Simulation summary

Calculations on Fe5Pt3 (space group I4/mmm) with r²SCAN yield a density of 13.22 g/cm³, an energy above competing phases of 43 meV/atom, a cohesive energy of 5.28 eV/atom and a states at Fermi level of 0.86 per eV per atom.
Calculations on CaTaWC (space group No. 63) with r²SCAN yield a density of 8.39 g/cm³ and a cohesive energy of 6.67 eV/atom.
With r²SCAN, we obtain for Ru3Si (space group No. 11) a density of 10.57 g/cm³ and a states at Fermi level of 0.50 per eV per atom.
Calculations on InSb (space group No. 164) with r²SCAN+rVV10 yield a density of 5.93 g/cm³, an energy above competing phases of 174 meV/atom, a cohesive energy of 2.75 eV/atom and a states at Fermi level of 0.07 per eV per atom. As measured, InSb (F-43m) has a density of 5.775 g/cm³ (298 K). As measured, InSb (zincblende, F-43m) has a cohesive energy of 538 kJ/mol (298 K, atomization enthalpy from thermochemical data).
With r²SCAN, we obtain for Na2LiNb2O6 (space group No. 12) a density of 4.21 g/cm³ and a cohesive energy of 5.61 eV/atom.
With r²SCAN+U+rVV10, we obtain for Bi2Co2O5 (space group Pca21) a density of 7.54 g/cm³ and an energy above competing phases of 31 meV/atom.
Calculations on AuSn5Ge (space group No. 166) with r²SCAN yield a density of 6.86 g/cm³, an energy above competing phases of 39 meV/atom, a cohesive energy of 3.37 eV/atom and a states at Fermi level of 0.14 per eV per atom.
With r²SCAN+rVV10, we obtain for CuMgNiCoSe4 (space group No. 82) a density of 5.04 g/cm³, an energy above competing phases of 141 meV/atom, a cohesive energy of 3.81 eV/atom and a states at Fermi level of 0.39 per eV per atom.
Calculations on Lu4O5 (space group No. 24) with r²SCAN yield a density of 9.32 g/cm³, an energy above competing phases of 59 meV/atom and a cohesive energy of 7.02 eV/atom.
With r²SCAN, we obtain for MgB2C6 (space group No. 162) a density of 2.31 g/cm³, an energy above competing phases of 104 meV/atom, a cohesive energy of 6.66 eV/atom and a states at Fermi level of 0.00 per eV per atom.
Calculations on FeTe (space group No. 119) with r²SCAN yield a density of 5.42 g/cm³, an energy above competing phases of 182 meV/atom and a cohesive energy of 3.42 eV/atom. In the lab, FeTe (P4/nmm) shows a density of 6.8 g/cm³ and a cohesive energy of 650 kJ/mol (heats of formation).
Calculations on Y2SnSe4 (space group R-3m) with r²SCAN+rVV10 yield a density of 5.16 g/cm³, an energy above competing phases of 96 meV/atom and a cohesive energy of 4.89 eV/atom.
With r²SCAN, we obtain for RaCu2O2 (space group No. 141) a density of 7.32 g/cm³ and a cohesive energy of 4.41 eV/atom.
With r²SCAN, we obtain for WFeSi2 (space group No. 129) a density of 9.57 g/cm³, an energy above competing phases of 67 meV/atom, a cohesive energy of 5.71 eV/atom and a states at Fermi level of 0.28 per eV per atom.
Calculations on RePdP2 (space group No. 31) with r²SCAN+rVV10 yield a density of 10.19 g/cm³, an energy above competing phases of 145 meV/atom, a cohesive energy of 5.21 eV/atom and a states at Fermi level of 0.38 per eV per atom.
Calculations on ScCo2Sn (space group Fm-3m) with r²SCAN yield a density of 7.78 g/cm³, a cohesive energy of 4.55 eV/atom and a states at Fermi level of 0.257 per eV per atom.